Simulation summary

At the HSE06 ΔSCF on r²SCAN geometries level, the O atom (of those within 4 Å) whose 1s level changes most at interstitial H (charge -1) in Ga-Zn-O in the amorphous phase (Ga:Zn at. ratio 5:1) (remark: not checked against measurements; a learned potential made the glass; some sites include a lasting rearrangement of the glass; most sites probably have a lower form) shows an O 1s ΔBE spread (1σ over 8 sites) of 0.25 eV. According to r²SCAN ΔSCF, the O atom (of those within 4 Å) whose 1s level changes most at interstitial H (charge -1) in Ga₂O₃ (amorphous) (remark: not checked against measurements; a learned potential made the glass; some sites aren't minima in HSE06; some sites include a lasting rearrangement of the glass; most sites probably have a lower form) has an O 1s ΔBE spread (1σ over 16 sites) of 0.55 eV. According to HSE06 ΔSCF on r²SCAN geometries, the O atom (of those within 4 Å) whose 1s level changes most at an O vacancy (charge +2) in amorphous InGaZnO4 (remark: not checked against measurements; a learned potential made the glass; some sites include a lasting rearrangement of the glass) has an O 1s ΔBE spread (1σ over 64 sites) of 0.40 eV. At the r²SCAN ΔSCF level, the O atom (of those within 4 Å) whose 1s level changes most at an O vacancy (charge +2) in non-crystalline In–Ga–Zn oxide with [In]:[Ga]:[Zn] = 1:3:2 (remark: not checked against measurements; a learned potential made the glass; some sites include a lasting rearrangement of the glass) shows an O 1s ΔBE spread (1σ over 19 sites) of 0.47 eV.